First-principles data

formula	space group	case	theory	result
CaTeF6	P1, #1	-	r2SCAN+rVV10	ΔH_f -3.0 eV atom⁻¹
Ti3ScC4	Pm-3m, #221	-	r²SCAN	ΔH_f -0.8 eV atom⁻¹
ordered PtIn1.5Al0.5	I-42d, #122	-	GGA-PBEsol	ΔH_f -0.5 eV atom⁻¹
PtPdSeBr2	Cm, #8	temperature: 300, bands: hse06, carriers: electrons, doping: 19	strained cells' stresses (r2SCAN+rVV10)	P-wave modulus M as provided to AMSET 47 GPa